DFT results

When zinc blende Al0.75Sc0.25N with As on 4.17% of the anion sites (stress-free, one quasi-random Al36Sc12N46As2 cell) is calculated with r²SCAN+rVV10, the average effective coordination number of Al is 3.8, the mean bond length around Al is 1.912 angstrom, the average effective coordination number of Sc is 4.0, the mean bond length around Sc is 2.082 angstrom, the average effective coordination number of N is 3.8 and the mean bond length around N is 1.938 angstrom.